DFT results

Within r2SCAN+rVV10, the ligand transfer O* + CH3COCl → O-CO(CH3)* + Cl*, which hands Cl to a top Si atom (originally bonded to 4 O) on amorphous SiO2 with 1.4 free OH per nm² (1.45 nm² cell) (remark: not checked against measurements; a higher saddle may lie on the way; a lower path may exist; one patch of a glass that a learned potential made; the barrier may be largely the molecule's release from another site; the site is in a strained three-membered ring; the surface is metastable, as it has a lower form) is found to have a barrier height measured from the adsorbed state of 1.69 eV, a relative energy of the transition state, with the separated reactants as zero of 0.73 eV and a barrier height for the reverse reaction of 2.29 eV.
Within RPBE//r2SCAN+rVV10, the etch step I(g) → I (on its neighbour Ge), with the surface's Ge-Ge parted (the first reaction of I• near the Ge-Ge back bond of (*Ge)GeI3; once the site has reacted with 2 HI) on Ge(111), with one H on each top Ge atom (1.25 nm² cell) (remark: r2SCAN+rVV10 missed its lab check on barriers; a barrierless path may exist; another bond may react more easily; its electronic state is in doubt; semilocal DFT tends to lower or remove radicals' barriers) is found to have a barrier height measured from the adsorbed state of 0.15 eV and a barrier height for the reverse reaction of 1.29 eV.
Within rev-vdW-DF2//r2SCAN+rVV10, the reaction SiH4(g) + Cl* → SiH3* + HCl(g) (exchange with a surface group; the two bonds swap partners) at a surface Si atom on Si(111) with chlorine termination (in-plane supercell area of 1.15 nm²) (remark: not checked against measurements; a lower path may exist) is found to have an intrinsic activation energy (adsorbed state to transition state) of 3.83 eV, an energy of the activated complex with the isolated reactants taken as zero of 3.68 eV, a reverse activation energy relative to the adsorbed products of 3.28 eV and a maximum rise in energy from any state to a later one on the full reaction and desorption profile of 3.83 eV.
The etch step (*N)2SiF2 + HF(g) → (*N)SiF3 + *NH (HF breaking the Si-N back bond; once the site has reacted with 1 HF) on (10-10) face of beta-Si3N4 carrying 4.5 NH2 and 4.5 NH groups per square nanometer (simulation cell of 1.32 nm²) was studied in HSE06-D3(BJ)//r2SCAN+rVV10 (remark: r2SCAN+rVV10 missed its lab check on barriers), where its barrier height ΔE‡ above the adsorbed pre-reaction complex equals 1.98 eV, its transition-state energy minus the sum of the isolated reactant energies equals 1.11 eV and its backward barrier equals 2.15 eV.